Calculated properties

| Formula | Space group | Method | Remark | Highest-frequency Γ mode without LO–TO splitting [cm^-1] |
|---|---|---|---|---|
| Z-phase TaCrN | P4/nmm | MACE-MPA-0 (machine-learned potential) | without LO-TO splitting | 407 |
| GaRhSr2 | R3m, No. 160 | MACE-MPA-0 (machine-learned potential) | without LO-TO splitting | 194 |
| Ag2RhMg3 | P4/mmm, No. 123 | GGA-PBEsol | without LO-TO splitting | 310 |
| HgCdSSe | Pmn2_1, No. 31 | PET-OMAD-S (machine-learned potential) | without LO-TO splitting | 280 |
| Ru7Mo | P-6m2, No. 187 | GGA-PBEsol | without LO-TO splitting | 262 |
| Mo6Ta2Ti | P-31m, No. 162 | GGA-PBEsol | without LO-TO splitting | 260 |
| Ag5PdBa6 | Cmmm, No. 65 | GGA-PBEsol | without LO-TO splitting | 99 |
| RuIr4Co3 | P4/mmm | PET-OMat-S (machine-learned potential) | without LO-TO splitting | 258 |
| InZn2Au2 | I4/mmm, No. 139 | PET-OMat-S (machine-learned potential) | without LO-TO splitting | 173 |
| PtPd4Cu4 | I4/mmm | GGA-PBEsol | without LO-TO splitting | 218 |
| PdAu4Al | Amm2 | GGA-PBEsol | without LO-TO splitting | 211 |
| InYSe3 | P2_1/m, No. 11 | GGA-PBEsol | without LO-TO splitting | 248 |
| SnNiCuAg | R-3m, No. 166 | PET-OMat-S (machine-learned potential) | without LO-TO splitting | 179 |
| InNb4Te4Se4 | F-43m, No. 216 | GGA-PBEsol | without LO-TO splitting | 281 |
| VSiTe | P4/nmm, No. 129 | rVV10 | without LO-TO splitting | 418 |
| In5Sn | R32 | SevenNet-l3i5 (machine-learned potential) | doubtful: it relaxed to a cell whose proportions differ from the given one's by over 8%; without LO-TO splitting | 72 |
| GaAl4PSb4 | Imm2 | GGA-PBEsol | without LO-TO splitting | 410 |
| ordered ZrSe0.5Te1.5 | P-3m1, No. 164 | rVV10 | without LO-TO splitting | 219 |
| AlAgAu2 | P4/mmm, No. 123 | GGA-PBEsol | without LO-TO splitting | 254 |
| SrAsH | P21/m | GGA-PBEsol | without LO-TO splitting | 1863 |
| In2PdZr | Cmcm, No. 63 | GGA-PBEsol | without LO-TO splitting | 200 |
| AlZn2PtY4 | R-3m, No. 166 | PET-MAD-S 1.6 (machine-learned potential) | without LO-TO splitting | 232 |
| Ca3PdIn3Sn2 | P-62m | SevenNet-l3i5 (machine-learned potential) | without LO-TO splitting | 147 |
| ScInSe2 | R-3m | GGA-PBEsol | without LO-TO splitting | 273 |
| Sc3BiS6 | P21/m | GGA-PBEsol | without LO-TO splitting | 355 |
| CoMnGe | P-62m, No. 189 | r²SCAN | doubtful: it relaxed to a cell whose proportions differ from the given one's by over 8%; without LO-TO splitting | 297 |
| Al3Cu4Ag | P3m1, No. 156 | EAM (force field) | without LO-TO splitting | 277 |
| Ga2Zn7Sc3 | C2/m, No. 12 | MACE-MPA-0 (machine-learned potential) | without LO-TO splitting | 220 |
| AuNiPd2 | P4/mmm, No. 123 | EAM (force field) | without LO-TO splitting | 226 |
| AgRuZrSc | P4mm, No. 99 | PET-OMat-S (machine-learned potential) | without LO-TO splitting | 243 |
| Ta4NbMo5 | P4/mmm | GGA-PBEsol | without LO-TO splitting | 255 |
| Bi2Ba2S5 | C2/m, No. 12 | GGA-PBEsol | without LO-TO splitting | 263 |